DFT results

We ran ωB97X-D3(BJ) on the transition state for the gas-phase ligand-exchange reaction TaI5 + GeH4 → TaHI4 + GeH3I (on the S = 0 spin surface) and found that its forming Ge–I bond length is 2.78 angstrom and its Mayer bond order between the bond-forming Ge and I atoms is 0.56.